According to PBE, the (010) surface of TaWSi4 (Cmmm) (4.0 Å film) has a work function of 4.4 eV.